Calculated properties

| formula | measured | theory | Vickers hardness (empirical model) [GPa] | polycrystalline longitudinal sound velocity [km s⁻¹] | transverse acoustic velocity v_T in polycrystalline form [km s⁻¹] | θ_D from elastic constants [K] |
|---|---|---|---|---|---|---|
| B3 AlP | Knoop hardness = 500 kgf/mm² (zincblende), Debye temperature = 687 K (300 K) | PET-OMat-S+D3(BJ) (machine-learned potential) | 7.196 | 7.985 | 4.480 | 544.5 |